First-principles data

## Mo2ReSSe5 (space group Cm, No. 8), under an applied pressure of 8 GPa
OFR2 results
density of states within about 0.2 eV of the Fermi level: 0.411 states/eV per atom

## MgGaAlS3Se (space group Cm, No. 8)
PBEsol results
energy relative to the P1 order: 15.80 meV/atom

## HfZrGeO6 (space group P3m1, No. 156)
PBEsol results
volume: 10.2 Å³ per atom

## MoSiC2 (space group P-4m2, No. 115), under an applied pressure of 5 GPa
r²SCAN results
lowest optical phonon at the zone centre (negative if imaginary): 208.8 cm⁻¹